{"compound": "Co2AgCu2", "space_group": "C2/m", "system": "+2% strain along the [001] axis, no transverse cell relaxation", "method": "EAM (force field)", "E_strained − E_unstrained [meV per atom]": 2.450, "σ (uniaxial, tension positive) [GPa]": 3.013}
{"compound": "CsPt2Te3", "space_group": "R-3m", "method": "PET-OMat-S+D3(BJ) (machine-learned potential)", "remark": "without LO-TO splitting", "top zone-centre optical mode [1/cm]": 186}